DFT results

hexagonal GaN in #186, Se_N at an a-type edge threading dislocation, Burgers vector 1/3⟨11-20⟩, line along [0001], glide plane (1-100), core structure: 5/7 ring, one defect per 10.4 Å of line by HSE06 on r2SCAN geometries (remark: not checked against measurements) -> thermodynamically stable defect charge state at the core, E_F at 51% of the band gap above the VBM 1 e, thermodynamically stable defect charge state in bulk, E_F at 51% of the band gap above the VBM 1 e